Formula  Symmetry  Case  Method  Remark  Result
Ru4CoIr7  C2  -1.2% uniaxial strain along [010]  r2SCAN meta-GGA  -  average volume per atom 13.6 Å³ per atom
NiPt3  P4/mmm  -  RPA@PBEsol  not the ground state; doubtful: it includes the strain energy of another functional's geometry  formation energy per atom -0.06 eV per atom
Cu₇MgS₅Se₃  P3m1  +1.5% (0001) biaxial strain, out-of-plane dimension fixed  SOGGA  -  calculated bandgap 0.00 eV
Hf4MnFe3  P4/mmm  at 8 GPa  r2SCAN+SOC  -  N(E) within ~0.2 eV of E_F 0.396 states/eV per atom; max. atomic spin moment m_s 0.550 μB; largest orbital moment magnitude on any atom 0.013 μB
CsScS2  P63/mmc  -  r2SCAN+D3(BJ)+SOC  -  harmonic mean of the directional hole effective masses 0.670 m0
Ba4Sn3O10  I4/mmm  -  SevenNet-0 (machine-learned potential)  -  VRH shear modulus G 61.68 GPa; E_VRH 156.6 GPa; stiffness matrix element C11 204.9 GPa; stiffness matrix element C12 63.93 GPa; stiffness matrix element C13 70.18 GPa; stiffness matrix element C33 199.6 GPa
SnZnTi₆  P4/mmm  +0.75% biaxial strain parallel to (001)  DFT (PBEsol)  -  average volume per atom 16.5 Å³ per atom
FeTi₅  Cmmm  -  DFT (PBEsol)  -  lowest zone-centre optic mode frequency (negative when imaginary) 106.1 cm^-1